the reaction CCHCHCHCC* → CCCHCHCC* + H* on Ir(100) by harmonic transition-state theory on rev-vdW-DF2 (remark: this method missed its lab check on barriers) => log10 of the forward rate constant in s⁻¹ (200 °C) 8.9, log10 of the forward rate constant in s⁻¹ (300 °C) 9.7, log10 of the forward rate constant in s⁻¹ (400 °C) 10.2, log10 of the backward rate constant in s⁻¹ (300 °C, per site at unit coverages) 5.6
OH-terminated amorphous SiO<sub>2</sub> (4.1 OH nm⁻²), Si atom (in F2Si; bonded to 2 F, and to 2 O of the surface) of the adsorbed product of the step O-H* + O-SiF3* → (O)2SiF2* + HF (earlier: SiF4 binds at O-H and loses F as HF), adsorption density 0.69 nm⁻² by PBEsol ΔSCF on r²SCAN+rVV10 geometries (remark: not checked against measurements; one small patch, and a learned potential made the glass; the surface is metastable, as it has a lower form; the product may have lower forms) => core-level Si 2p3/2 binding-energy shift (relative to Si bonded to 4 F in gaseous SiF4) -1.80 eV
amorphous In-Ga-Zn oxide (In:Ga:Zn = 1:4:1), O atom (bonded to 2 Ga and 1 Zn; 3.35 Å from the defect) at interstitial H (charge -1; as H on metal; nearest metals Ga at 1.6 Å, Ga at 1.8 Å, Zn at 2.8 Å, Ga at 3.1 Å and In at 3.2 Å) by LAK on r²SCAN geometries (remark: such values missed their lab check; a learned potential made the glass; usually not the lowest form at this charge) => quadrupole coupling C_Q of ¹⁷O 3.34 MHz
amorphous mixed oxide of indium, gallium and zinc in the atomic proportions 1:3:6, In atom (bonded to 5 O; 3.64 Å from the defect) at an O vacancy holding one H (charge +1; as H on metal; the missing O was bonded to 1 Ga and 3 Zn; nearest metals Zn at 1.8 Å, Zn at 1.8 Å, Zn at 2.7 Å, Zn at 2.9 Å and Ga at 2.9 Å) by DFT-r2SCAN (remark: such values missed their lab check, which had only other elements; a learned potential made the glass; includes a lasting rearrangement of the glass) => quadrupole coupling C_Q of ¹¹⁵In 221 MHz, field-gradient asymmetry η 0.75
SiF2 adsorbed on Mo/Si-terminated tetragonal MoSi2(110) by detailed balance with unit sticking on rev-vdW-DF2 (remark: this method missed its lab check on binding energies) => log10 of the desorption rate constant in s⁻¹ (200 °C) -5.3, log10 of the desorption rate constant in s⁻¹ (300 °C) -1.6, log10 of the desorption rate constant in s⁻¹ (400 °C) 1.0
amorphous InZnO_x (In/Zn = 1/1), In atom (bonded to 5 O at 2.10 to 2.22 Å) (the higher in coupling of 2 such), melt-quench model no. 7, without defects by HSE06 on r²SCAN geometries (remark: such values missed their lab check, which had only other elements; a learned potential made the glass) => quadrupole coupling C_Q of ¹¹⁵In 240 MHz
HfO<sub>2</sub>:(La,Ta) in the polar Pca2₁ phase, on 6.25% and 6.25% of cation sites respectively, -2% biaxially strained (001) film, disorder represented by a single Hf<sub>28</sub>La<sub>2</sub>Ta<sub>2</sub>O<sub>64</sub> SQS, concerted polarization flip via Pbcm as the oxygens pass between cations from one side of their plane to the other by DFT (LDA) (remark: not checked against measurements) => switching barrier 136.1 meV per formula unit, energy of the reversed state relative to the start, with the dopants left in place 0.2 meV per formula unit, spontaneous polarization (half the charge switched along c) 68.6 μC/cm²
Ge dangling bond bonded to two Si atoms and one Ge atom near the interface between SiO<sub>2</sub> and fully relaxed Si<sub>0.25</sub>Ge<sub>0.75</sub>(001), 1.4 Å into the Si0.25Ge0.75 from interface 1, total charge 0, reaction: Ge• + NH3 → Ge-NH2 + H by DFT-HSE06 (remark: one path at one site in one model; the bonds that change differ from those named; the released atom ends up bonded, not free; an end point may not be fully relaxed; the path dips below its start; not checked against measurements) => forward barrier 1.59 eV
wurtzite AlN [P63mc], B on Al's site next to C on N's site, charge 0, spin 1/2, about C1 symmetry, nucleus: N with 4 Al at 1.87 to 1.90 Å, 3.04 Å from the atom with the most spin by DFT-HSE06 => principal ¹⁴N hyperfine value (smallest in size) 3.86 MHz, principal ¹⁴N hyperfine value (middle in size) 3.88 MHz, principal ¹⁴N hyperfine value (largest in size) 12.2 MHz, core-polarization part of the isotropic ¹⁴N hyperfine coupling -2.59 MHz
the reaction PtF6* + H* → PtF5* + HF* on Pt(111) by r²SCAN+rVV10//rev-vdW-DF2 (remark: the same calculation in rev-vdW-DF2 missed its lab check; the path may rise further; only an estimate, as no saddle converged) => activation barrier from the separately adsorbed reactants 0.62 eV
uncovered (0001) face of cobalt, Mo atom (bonded to O and 4 Cl, and to 2 Co of the surface) of intact adsorbed MoOCl4, adsorption density 1.19 nm⁻² by PBEsol ΔSCF on r²SCAN+rVV10 geometries (remark: not checked against measurements; at best metastable, as a reacted form is lower; about the mean of a spin-split line; less sure for a transition metal in a compound) => core-level Mo 3d5/2 binding-energy shift (relative to Mo bonded to O and 4 Cl in gaseous MoOCl4, after adding the adsorbate-free surface's work function) -5.82 eV
a bilayer of SnSSe (S-Sn-Se from the bottom) on ZrS2 in AbC AbC stacking, sites lettered from the bottom, anions in capitals, strained to a common lattice by optB86b-vdW (remark: not checked against measurements) => electrostatic potential step (vacuum above minus below) 270.7 mV, interlayer shear mode of rigid layers 19.5 cm-1, interlayer breathing mode of rigid layers 35.3 cm-1